Calculated properties

Compound & Space group & System & Method & Defect formation energy [eV] \\
\hline
Mg$_{2}$B$_{25}$ (magnesium boride) & P$\bar{4}$n2 & neutral V$_{B}$, Wyckoff position 2b (0, 0, 0.5), in the B-rich limit & r²SCAN & 2.50 \\
MnP-type zirconium monotelluride & Pnma & neutral V$_{Te}$, Te-rich limit & r²SCAN & 4.07 \\
Al$_{4}$GeS$_{4}$ & Pa$\bar{3}$ & neutral V$_{Al}$, Wyckoff 8c, x = 0.22, y = 0.22, z = 0.22, aluminum-rich & r²SCAN & 4.07 \\
Pt2Sc2O7 & Fd-3m & neutral O vacancy, site 48f at 0.35 0.12 0.12, O-rich & r²SCAN & 2.56 \\
AgVP2S6 & P2/c & neutral V vacancy, V-rich & r²SCAN+rVV10 & 4.65 \\
Ir$_{4}$Si$_{5}$ (iridium silicide) & P2$_{1}$/m & neutral V$_{Ir}$, lattice site 2e, (x, y, z) = (0.3, 0.25, 0.5), at the Ir-rich chemical potential & r²SCAN & 2.35 \\
ordered Ga$_{0.75}$Al$_{0.25}$Sb & P$\bar{4}$3m & neutral V$_{Sb}$, Sb-rich limit & r²SCAN+rVV10 & 3.43 \\
BaYMn$_{2}$O$_{5}$ (barium yttrium manganese oxide) & P4/mmm & neutral V$_{Ba}$, Ba-rich limit & r²SCAN+U & 5.29 \\
β-silver gallate & - & neutral V$_{O}$, 4a site (0.12, 0.17, 0.43), O-rich conditions & r²SCAN & 3.05 \\
YFe4P12 & Im-3 & neutral Fe vacancy, Fe-rich & r²SCAN & 3.27 \\
NbPd$_{2}$ intermetallic & Immm & neutral V$_{Pd}$, Pd-rich limit & r²SCAN & 2.30 \\
La$_{2}$Au$_{4}$Ga$_{3}$Al intermetallic & P$\bar{4}$m2 & neutral V$_{Al}$, Al-rich limit & r²SCAN & 1.70 \\
monoclinic tantalum(IV) telluride & C2/m & neutral V$_{Ta}$, 2a site (0, 0, 0), Ta-rich conditions & r²SCAN+rVV10 & 2.61 \\
PrNiIn$_{4}$ intermetallic & Cmcm & neutral V$_{Pr}$, Pr-rich limit & r²SCAN & 2.76 \\
Gd$_{3}$GaO$_{6}$ (gadolinium gallium oxide) & Cmc2$_{1}$ & neutral V$_{O}$, 4a site (0, 0.46, 0.71), O-rich conditions & r²SCAN & 5.01 \\
pyrochlore neodymium zirconium oxide & - & neutral V$_{O}$, 48f (0.42, 0.12, 0.12), under oxygen-rich growth conditions & r²SCAN & 6.15 \\